First-principles data

crystal	space group	case	method	remark	(+/0) CTL above the VBM [eV]	(+/0) CTL below the CBM [eV]
monoclinic BaWTeO₅F₂	P2₁/c, No. 14	La replacing Ba	HSE06 hybrid DFT	further charges may be stable	3.69	0.84